Formula  Space group  Case  Functional  Remark  Result  experiment
cubic ScLiSn  F4̄3m  neutral antisite scandium on the tin sublattice (ScSn), 24-site supercell, all Δμ = 0 relative to the elemental phases  TPSS  doubtful: it includes the strain energy of another functional's geometry  formation energy 4.17 eV  -
(010)-oriented orthorhombic Ga₂AlAs₃ surface  Imm2  18.1 Å thin film  PBE+D3  -  calculated smallest valence-to-conduction band gap at the same k-point 1.216 eV  -
Ga2AsN  Cm  (010) surface, 5.3 Å film  HSE06@PBE  -  calculated band gap 2.04 eV  -
monoclinic Hf₂ZrTiN₄  C2/m  -  r²SCAN  -  calculated band gap 0.00 eV  -
PbFCl-type PbFI  -  -  HSE06@PBE  -  calculated smallest valence-to-conduction band gap at the same k-point 2.517 eV  -
monoclinic Te₂GeO₆  P2₁/c  -  SevenNet-l3i5 (machine-learned potential)  -  ΔEf -1.23 eV per atom  -
monoclinic Y₃LuO₆  Cm  -  MACE-MPA-0 (machine-learned potential)  -  ΔEf -3.67 eV per atom  -
trigonal InGaSe₂  P3m1  atomically thin sheet, 3L  r²SCAN  doubtful  E_vac − E_VBM 5.55 eV  -
CeZrO2S2  R3m  -  SevenNet-l3i5+D3(BJ) (machine-learned potential)  -  ΔEf -2.52 eV per atom  -
(112̄0)-oriented hexagonal GaVC₂ surface  P6₃mc  6.6 Å thin film  PW91  -  electron affinity 4.10 eV  -
(100)-oriented tetragonal Y₃Au₂ surface  P4/mbm  8.0 Å thin film  r²SCAN  -  average DOS within approximately ±0.2 eV of the Fermi level 1.113 states/eV per atom  -
tantalum disulfide  -  atomically thin sheet  GGA-PBEsol  -  vacuum work function 5.11 eV  -
orthorhombic MnAlO₂Cl₂  Pmm2  -  DFT-LDA  -  average DOS within approximately ±0.4 eV of the Fermi level 0.242 states/eV per atom; spin polarisation near the Fermi level 99.76 %; max. atomic spin moment ms 3.905 Bohr magnetons  -
NbVC2  R-3m  neutral Nb vacancy, 28-atom cell, from the pure elements  GGA-PBE  doubtful: it includes the strain energy of another functional's geometry  formation energy 4.17 eV  -
(112̄0)-oriented trigonal InAl₂N₃ surface  P3m1  6.5 Å thin film  PET-OMat-S (machine-learned potential)  -  surface energy 1.55 J/m2  -
TaN  P63/mmc  -  PET-OMAD-S (machine-learned potential)  -  ΔEf -1.12 eV per atom  TaN (phase not stated): formation enthalpy = -243.3 kJ/mol (298 K)
SbTiO3  R3m  (11-20) surface, 5.6 Å film  r²SCAN  -  max. atomic spin moment ms 0.345 Bohr magnetons  -
tetragonal In₃P₂As  I4/mmm  lead substitutional on indium (PbIn) (next to 4 As and 2 P), 16.7% Pb-doped  GGA-PBEsol  -  average DOS within approximately ±0.4 eV of the Fermi level 0.476 states/eV per atom  -
rhombohedral CdHgTe₂  R3m  neutral mercury monovacancy (VHg), 28-site supercell, all Δμ = 0 relative to the elemental phases  GGA-PBEsol  -  formation energy 1.79 eV  -
manganese titanate-I  -  -  GGA-PBEsol  not the ground state  total magnetic moment per atom 1.00 μ_B/atom  -
(010)-oriented monoclinic BaPbSn₂S₄ surface  C2/m  6.3 Å thin film  GGA-PBEsol  -  mean NN distance 2.663 Å; film thickness (nucleus to nucleus) 4.285 Å; minimum nearest-neighbour distance 2.487 Å  -
(110)-oriented tetragonal CrCo surface  P4/mmm  8.6 Å thin film  MEAM (force field)  -  surface energy 1.90 J/m2  -
(100)-oriented monoclinic cobalt monogermanide surface  -  11.4 Å thin film  GGA-PBEsol  -  surface energy 2.05 J/m2  -
(100)-oriented orthorhombic WIrO₄ surface  Cmmm  13.2 Å thin film  r²SCAN  doubtful: it includes the strain energy of another functional's geometry  surface energy 1.92 J/m2  -
orthorhombic SnSi₂Ge₃  Pmn2₁  -  SCAN  doubtful: it includes the strain energy of another functional's geometry  ΔEf 0.07 eV per atom  -
orthorhombic MoGeSi  Pmn2₁  -  DFT-LDA  -  volume 14.4 Å³ per atom  -
orthorhombic ZrTiSe₂S₂  Cmmm  -  GGA-PBEsol  -  average distance between Se and its 3 nearest neighbours 2.597 Å  -
rhombohedral AuAg₆  R3̄  -  PET-OMat-S (machine-learned potential)  -  arithmetic mean of the Voigt and Reuss shear moduli 21.57 GPa; Young's modulus (Voigt–Reuss–Hill average) 60.07 GPa; C11 130.3 GPa; C12 78.59 GPa; C13 71.14 GPa; C33 137.8 GPa  -
Al2SeS  R3m  sheet, 2 layers  MS2  -  electron affinity 4.05 eV  -
(010)-oriented orthorhombic TiTaGe₂ surface  Amm2  6.0 Å thin film  GGA-PBEsol  -  mean NN distance 2.602 Å; film thickness (nucleus to nucleus) 4.402 Å; minimum nearest-neighbour distance 2.570 Å  -
orthorhombic Pb₄S₃Se  Pmmm  phosphorus substitutional on selenium (PSe), 1 of 4 replaced  r²SCAN  -  lattice parameter along the a axis 4.246 Å; lattice parameter b 5.996 Å; c 8.480 Å; mean dopant–neighbour distance over the 6 closest atoms 2.926 Å; relative change in volume per atom -1.427 %  -
ScMo2Ga4  I4/mmm  (101) surface, 8.2 Å film  GGA-PBE  -  calculated band gap 0.00 eV  -